Calculated properties

r2SCAN on HSE06 geometries gives the magnesium-zirconium pair (Mg(Al)–Zr(Al)) in 2H-aluminum nitride (charge +1, spin 1/2, about Cs symmetry, nucleus: Al with 4 N at 1.87 to 1.91 Å, 1.91 Å from the atom with the most spin, mean of 2 alike) (remark: the isotropic part lacks core polarization) an isotropic component of the aluminum-27 hyperfine interaction of -23.0 MHz and an axial part b of the aluminum-27 hyperfine interaction (A∥ = A_iso + 2b) of 0.70 MHz.

r2SCAN on HSE06 geometries predicts that the carbon-zirconium pair (C(Al)–Zr(Al)) in alpha-alumina (space group R-3c) (charge +1, spin 1/2, about C3 symmetry, nucleus: Al with 6 O at 1.77 to 2.21 Å, 3.0 Å from the atom with the most spin, mean of 3 alike) (remark: this charge is never the stable one; the isotropic part lacks core polarization) has an isotropic component of the aluminum-27 hyperfine interaction of 6.73 MHz and an axial part b of the aluminum-27 hyperfine interaction (A∥ = A_iso + 2b) of 1.13 MHz.